Relaxed structures from a DFT study of gaseous Zn(dmp)2; name: bis(3-dimethylaminopropyl)zinc

They can include metastable forms and fragments. An ion may have rearranged or come apart. Learned potentials proposed many of the starting structures.

The neutral form of Zn(dmp)2 (10 C, 24 H, 2 N and 1 Zn atoms, singlet), relaxed in ωB97X-D3(BJ):
37
pbc="F F F"
Zn 0.858 -0.549 -0.048
C 1.126 -0.906 1.908
C -0.066 -1.735 2.416
C -1.377 -1.323 1.739
N -1.275 -1.363 0.271
C -2.398 -0.696 -0.375
C -1.145 -2.729 -0.234
H 1.139 0.064 2.441
H 2.073 -1.403 2.174
H 0.11 -2.809 2.235
H -0.222 -1.649 3.508
H -1.606 -0.279 2.013
H -2.227 -1.948 2.083
H -2.225 -0.648 -1.46
H -2.496 0.328 0.009
H -3.356 -1.225 -0.194
H -0.238 -3.2 0.167
H -1.055 -2.705 -1.329
H -2.02 -3.351 0.042
C 1.139 -0.541 -2.035
C 1.355 0.913 -2.488
C 0.488 1.892 -1.69
N 0.681 1.742 -0.238
C 2.011 2.176 0.188
C -0.342 2.444 0.526
H 0.223 -0.933 -2.519
H 1.962 -1.177 -2.401
H 2.415 1.196 -2.373
H 1.128 1.074 -3.558
H -0.574 1.675 -1.893
H 0.674 2.943 -1.996
H 2.786 1.576 -0.307
H 2.112 2.027 1.272
H 2.186 3.245 -0.047
H -0.278 3.543 0.396
H -1.34 2.119 0.202
H -0.229 2.212 1.596

The cation of Zn(dmp)2 (10 C, 24 H, 2 N and 1 Zn atoms, charge +1, doublet), relaxed in ωB97X-D3(BJ):
37
pbc="F F F"
Zn 0.654 -0.296 -0.132
C -0.587 -2.384 -0.179
C -1.198 -2.225 1.179
C -0.192 -1.717 2.211
N 0.278 -0.338 1.892
C 1.552 -0.06 2.597
C -0.733 0.661 2.301
H 0.308 -3.01 -0.281
H -1.205 -2.291 -1.078
H -2.089 -1.578 1.141
H -1.565 -3.212 1.523
H 0.691 -2.373 2.209
H -0.615 -1.73 3.23
H 1.886 0.961 2.363
H 2.322 -0.769 2.265
H 1.42 -0.15 3.688
H -1.68 0.483 1.777
H -0.373 1.669 2.055
H -0.911 0.606 3.388
C 2.048 -0.43 -1.523
C 1.606 0.617 -2.561
C 0.08 0.744 -2.631
N -0.526 1.057 -1.302
C -0.215 2.444 -0.907
C -1.985 0.869 -1.354
H 2.036 -1.441 -1.963
H 3.074 -0.248 -1.173
H 2.045 1.6 -2.327
H 1.961 0.372 -3.576
H -0.349 -0.217 -2.957
H -0.234 1.513 -3.361
H 0.868 2.57 -0.77
H -0.724 2.685 0.035
H -0.554 3.158 -1.678
H -2.445 1.533 -2.107
H -2.219 -0.171 -1.619
H -2.428 1.098 -0.375
